DFT results

Task: estimate the HSE06-D3(BJ)//r2SCAN+rVV10 result for the reaction GeH4(g) + Cl* → H* + GeH3Cl(g) (exchange with a surface group; the two bonds swap partners) at a surface Si atom on Si(001)-(2×1):Cl (2.36 nm² simulation cell) (remark: not checked against measurements).
Answer: E_a (relative to the adsorbed state) 1.57 eV, E_TS relative to separated reactants 1.41 eV, activation energy of the reverse reaction starting from the adsorbed products 1.23 eV and max(E_j − E_i) over all states i and later states j of the reaction path, including the desorbed state 1.57 eV

Q: What does scalar-relativistic r2SCAN give for a neutral Sc atom interacting with a neutral I atom in vacuum (spin-polarized (unrestricted), lowest state found)?
A: The ⟨S²⟩ value at R = 1.2 Å is 6.01, the ⟨S²⟩ value at R = 1.3 Å is 2.19, the ⟨S²⟩ value at R = 1.4 Å is 2.01, the ⟨S²⟩ value at R = 1.5 Å is 2.01, the ⟨S²⟩ value at R = 1.6 Å is 2.01 and the ⟨S²⟩ value at R = 1.8 Å is 0.00.

Q: What does DFT (r2SCAN) give for Ni on Ga's site in wurtzite GaN [P63mc] (in its lowest form at each charge) (remark: not checked against measurements)?
A: The transition level ε(-1/0) measured from the VBM is 1.55 eV, the ∂(ε(0/-1) − E_VBM)/∂P is 11 meV/GPa and the pressure derivative of the (0/-1) level depth below the conduction-band minimum is 24 meV/GPa.

Q: What does r2SCAN on r2SCAN+rVV10 geometries give for one CO molecule in amorphous organosilicate dielectric (SiCOH) averaging 0.67 methyl groups per silicon atom (simulated as Si27C18O45H54) (at the bottleneck of one simulation cell, centered 1.91 Å from the nearest atom of the unperturbed glass, shortest guest–host contact C···H 2.48 Å) (remark: not checked against measurements; the glass is a bond-switching model; the top is approximate, as no saddle converged)?
A: The activation energy of permeability (peak of the lowest-barrier path across the glass, gas-phase reference) is 0.11 eV and the migration barrier from the lowest-energy site to the highest saddle point on the most favorable path through the glass is 0.17 eV.

Task: estimate the DFT (r2SCAN) result for an In atom (bonded to 5 O; 3.75 Å from the defect) at an O vacancy (charge 0; the missing O was bonded to 1 In and 2 Ga; nearest metals Ga at 1.5 Å, In at 1.7 Å, Ga at 2.5 Å, Zn at 3.3 Å and In at 3.4 Å) in low-density a-InGaZnO4 model with ρ = 5.53 g·cm⁻³ (remark: not checked against measurements; a learned potential made the glass; with the core hole its sign may differ).
Answer: ΔE_B(In 1s, initial state) with respect to the pristine-film In average -0.13 eV and In 1s binding energy shift without final-state effects, relative to the same atom in the absence of the defect 0.16 eV

Q: What does RPBE//r2SCAN+rVV10 give for the reaction SiCl3* + H* → SiCl2* + HCl(g) (elimination from an adsorbed fragment; the group's Cl leaves with the other site's H, and its Si atom bonds to that site) at the two atoms of one dimer (Ge-SiCl3 and Ge-H) on otherwise H-covered Si(001)-2×1 (2.36 nm² cell) (remark: not checked against measurements)?
A: The reaction energy to the separated products is 1.60 eV, the energy of reaction to the adsorbed products (desorption not included) is 1.73 eV and the desorption energy of the volatile product is -0.13 eV.

Q: What does r2SCAN-D4//ωB97X-D3(BJ) give for HfCl3⁺ formation from gas-phase HfCl4 (e⁻ + HfCl4 → HfCl3⁺ + Cl + 2e⁻) (remark: not checked against measurements)?
A: The thermochemical threshold at 0 K is 13.02 eV.

Q: What does ωB97M-V with measured sublimation enthalpies give for the reaction Ru(CH3)Cp(CO)2(g) + 6 (CH3)2NNH2(g) → Ru(s) + 6 CH3NCH2(g) + 6 HCN(g) + 2 CO(g) + 10 H2(g) (remark: this method missed its lab check)?
A: The reaction enthalpy at 298 K is 8.62 eV.